formula, functional, E − E_initial [eV]
"Si: silicon with 2 C and 1 H added, and 2 Si removed, in charge state +1, structure 27f17c", PBEsol, 0.11